DFT results

HSE06-D3(BJ)//r²SCAN+rVV10 run on α-cristobalite SiO2(101) with 4.9 single silanols per nm², reaction O-Ta(NMe2)4* + H2O2 → O-Ta(NMe2)3(OOH)* + HNMe2 (co-reactant's ligand exchange; following O-H* + Ta(NMe2)5 → O-Ta(NMe2)4* + HNMe2; the grafted Ta is bonded to one O of the surface), 1.63 nm² cell (remark: not checked against measurements) finished: energy change on reactant adsorption (adsorbed minus separated) = -0.73 eV, final-state energy with the by-product desorbed, referenced to the isolated reactants = -0.40 eV, energy of reaction ΔEr at the most favourable site studied (reactants and products both separated) = -0.76 eV, ΔE (separated reactants → adsorbed products, before desorption) = -1.57 eV, energy of desorption of the volatile reaction product = 1.16 eV